Simulation summary

Calculations on CaAu8In3 [R3m] with r2SCAN yield a Bader partial charge averaged over Ca sites of 1.48 e, a Bader partial charge averaged over Au sites of -0.38 e and a Bader partial charge averaged over In sites of 0.53 e. Calculations on Cs2ReOCl5 [I4mm] with r2SCAN+rVV10 yield a Bader partial charge averaged over Cs sites of 0.88 e, a Bader partial charge averaged over Re sites of 2.10 e, a Bader partial charge averaged over O sites of -0.78 e and a Bader partial charge averaged over Cl sites of -0.62 e. With r2SCAN, we obtain for Mg2Ir5B2As [P4/mbm] a Bader partial charge averaged over Mg sites of 1.67 e, a Bader partial charge averaged over Ir sites of -0.74 e, a Bader partial charge averaged over B sites of 0.13 e and a Bader partial charge averaged over As sites of 0.12 e. Calculations on NpBr3·6H2O [P2/c] with r2SCAN+rVV10 yield a Bader partial charge averaged over Np sites of 2.26 e, a Bader partial charge averaged over O sites of -1.24 e, a Bader partial charge averaged over H sites of 0.61 e and a Bader partial charge averaged over Br sites of -0.71 e. With r2SCAN+rVV10, we obtain for C5H8NO3PS [P21/c] a Bader partial charge averaged over C sites of 0.19 e, a Bader partial charge averaged over H sites of 0.32 e, a Bader partial charge averaged over P sites of 3.40 e, a Bader partial charge averaged over O sites of -1.48 e, a Bader partial charge averaged over N sites of -1.39 e and a Bader partial charge averaged over S sites of -1.07 e. With r2SCAN+rVV10, we obtain for cubic perovskite cesium cadmium bromide a Bader partial charge averaged over Cs sites of 0.86 e, a Bader partial charge averaged over Cd sites of 1.11 e and a Bader partial charge averaged over Br sites of -0.66 e. Calculations on iron diboride (FeB2) [Pnma] with r2SCAN yield a Bader partial charge averaged over Fe sites of 0.30 e and a Bader partial charge averaged over B sites of -0.15 e. Calculations on Pt8Zn [I4/mmm] with r2SCAN yield a Bader partial charge averaged over Pt sites of -0.10 e and a Bader partial charge averaged over Zn sites of 0.83 e. With r2SCAN+U, we obtain for NaCaNpCl6 [P-31c] a Bader partial charge averaged over Na sites of 0.90 e, a Bader partial charge averaged over Ca sites of 1.60 e, a Bader partial charge averaged over Np sites of 2.12 e and a Bader partial charge averaged over Cl sites of -0.77 e. Calculations on ScSbTe3 [Pnma] with r2SCAN+rVV10 yield a Bader partial charge averaged over Sc sites of 1.68 e, a Bader partial charge averaged over Sb sites of 0.62 e and a Bader partial charge averaged over Te sites of -0.76 e. Calculations on LaMg4Ni2 [Cmmm] with r2SCAN yield a Bader partial charge averaged over La sites of 1.40 e, a Bader partial charge averaged over Mg sites of 0.94 e and a Bader partial charge averaged over Ni sites of -2.58 e. With r2SCAN, we obtain for Mn2Fe [Cmcm] a Bader partial charge averaged over Mn sites of 0.11 e and a Bader partial charge averaged over Fe sites of -0.22 e.